Calculated properties

Crystal & Case & Method & Remark & Result \\
\hline
methylated amorphous SiO$_2$ with 2.8 × 10¹⁴ Si-CH$_3$/cm² and 1.4 × 10¹⁴ OH/cm² (SiOCH model) & reaction O-H* + SiH3Me → O-SiH2Me* + H2 (SiH3Me = methylsilane), 10 Pa gas pressure, 1.45 nm² cell & transition-state theory on ωB97M-V//r²SCAN+rVV10 & r2SCAN+rVV10 missed its lab check on sticking probabilities; one patch of a glass that a learned potential made; the slab may have a lower form & log10 of the net rate per site in s⁻¹, ignoring competing reactions (150 °C) -14.6; log10 of the net rate per site in s⁻¹, ignoring competing reactions (250 °C) -11.7; log10 of the net rate per site in s⁻¹, ignoring competing reactions (350 °C) -9.7; log10 of the net rate per site in s⁻¹, ignoring competing reactions (450 °C) -8.2 \\
clean (0001) facet of Ru & reaction Hf(NMe2)4 → C8H23HfN4* + H* (by C-H scission; Hf(NMe2)4 = tetrakis(dimethylamido)hafnium) at a full inhibitor layer of CF3COOH (bound by CF3COOH → C2O2F3* + ½ H2; 6.3 per nm²), 10 Pa gas pressure, 1.57 nm² cell & transition-state theory on rev-vdW-DF2//r²SCAN+rVV10 & not checked against measurements; a higher saddle may lie on the way; assumes that the H is carried off; other bonds change too; the adsorbed precursor is ionized, so this holds only at about one per cell; the inhibitors move aside, over an unknown barrier; with estimated vibrations & log10 of the net rate per site in s⁻¹, ignoring competing reactions (150 °C) -37.5; log10 of the net rate per site in s⁻¹, ignoring competing reactions (250 °C) -31.6; log10 of the net rate per site in s⁻¹, ignoring competing reactions (350 °C) -27.6 \\
a-Si$_3$N$_4$ with an areal density of 4.3 per nm² for NH$_2$ and 4.3 per nm² for NH & reaction N-H* + MoO2Br2 → N-MoO2Br* + HBr, 10 Pa gas pressure, 1.16 nm² cell & transition-state theory on r²SCAN+rVV10 & this method missed its lab check on sticking probabilities; its edge-sharing tetrahedra may be unusually reactive; one patch of a glass that a learned potential made; the adsorbed by-product has given its proton to another atom; the slab has a lower form; with estimated vibrations & log10 of the net rate per site in s⁻¹, ignoring competing reactions (150 °C) 0.9; log10 of the net rate per site in s⁻¹, ignoring competing reactions (250 °C) 3.1; log10 of the net rate per site in s⁻¹, ignoring competing reactions (350 °C) 3.0; log10 of the net rate per site in s⁻¹, ignoring competing reactions (450 °C) 2.8 \\
amorphous HfO$_2$ with 6.7 OH per 100 Å² of surface & reaction [C2F3O2]* + HfCl4 → Cl* + [C2F3O2]HfCl3* at a full inhibitor layer of CF3COOH (bound by CF3COOH + OH* → C2O2F3* + H2O; 4.2 per nm²), less one molecule per cell,, 10 Pa gas pressure, 1.19 nm² cell & transition-state theory on ωB97M-V//r²SCAN+rVV10 & not checked against measurements; an unconfirmed saddle; one patch of a glass that a learned potential made; the product can fall back, so it assumes a further step that takes 1 s; with estimated vibrations & log10 of the net rate per site in s⁻¹, ignoring competing reactions (150 °C) -6.8; log10 of the net rate per site in s⁻¹, ignoring competing reactions (250 °C) -8.2; log10 of the net rate per site in s⁻¹, ignoring competing reactions (350 °C) -9.2 \\
clean (110) facet of W & reaction [C2H3O2]* + Mo(PhEt)2 → [C2H3O2]Mo(PhEt)* + PhEt (Mo(PhEt)2 = bis(ethylbenzene)molybdenum) at a full inhibitor layer of acetic acid (bound by AcOH → C2H3O2* + ½ H2; 7.4 per nm²), 10 Pa gas pressure, 1.48 nm² cell & transition-state theory on rev-vdW-DF2//r²SCAN+rVV10 & not checked against measurements; from a constrained structure, not a true saddle; with estimated vibrations & log10 of the net rate per site in s⁻¹, ignoring competing reactions (150 °C) -17.4; log10 of the net rate per site in s⁻¹, ignoring competing reactions (250 °C) -14.7; log10 of the net rate per site in s⁻¹, ignoring competing reactions (350 °C) -12.8 \\
amorphous Al$_2$O$_3$ with 7.2 OH per 100 Å² of surface & reaction O-H* + AlMe2(OiPr) → O-AlMe2* + iPrOH (AlMe2(OiPr) = isopropoxodimethylaluminium) at a full inhibitor layer of aniline (bound by aniline + OH* → C6H6N* + H2O; 4.5 per nm²), less one molecule per cell,, 10 Pa gas pressure, 1.11 nm² cell & transition-state theory on optB88-vdW//r²SCAN+rVV10 & not checked against measurements; an unconfirmed saddle; one patch of a glass that a learned potential made; the slab has a lower form; with estimated vibrations & log10 of the net rate per site in s⁻¹, ignoring competing reactions (150 °C) -3.4; log10 of the net rate per site in s⁻¹, ignoring competing reactions (250 °C) -3.9; log10 of the net rate per site in s⁻¹, ignoring competing reactions (350 °C) -4.2 \\
TiN(100) (clean surface) & reaction [C5H7O2]* + Ru(chd)(CO)3 → [C5H7O2]Ru(chd)(CO)2* + CO (Ru(chd)(CO)3 = tricarbonyl(1,3-cyclohexadiene)ruthenium) at a full inhibitor layer of acetylacetone (enol) (bound by Hacac → C5H7O2* + ½ H2; 3.4 per nm²), less one molecule per cell,, 10 Pa gas pressure, 1.78 nm² cell & transition-state theory on r²SCAN+rVV10 & not checked against measurements; from a constrained structure, not a true saddle; its electronic state is in doubt; the final products' energy is unknown; with estimated vibrations & log10 of the net rate per site in s⁻¹, ignoring competing reactions (150 °C) -24.9; log10 of the net rate per site in s⁻¹, ignoring competing reactions (250 °C) -20.5; log10 of the net rate per site in s⁻¹, ignoring competing reactions (350 °C) -17.5 \\
clean (111) facet of Cu & reaction Ta(NMe2)5 → C10H29N5Ta* + H* (by C-H scission; Ta(NMe2)5 = pentakis(dimethylamido)tantalum) at a full inhibitor layer of butanethiol (bound by BuSH → C4H9S* + ½ H2; 6.1 per nm²), 10 Pa gas pressure, 1.48 nm² cell & transition-state theory on optB88-vdW//r²SCAN+rVV10 & not checked against measurements; a surface atom is drawn up, over an unknown barrier; from a constrained structure, not a true saddle; the final products' energy is unknown; with estimated vibrations & log10 of the net rate per site in s⁻¹, ignoring competing reactions (150 °C) -50.0; log10 of the net rate per site in s⁻¹, ignoring competing reactions (250 °C) -40.8; log10 of the net rate per site in s⁻¹, ignoring competing reactions (350 °C) -34.5 \\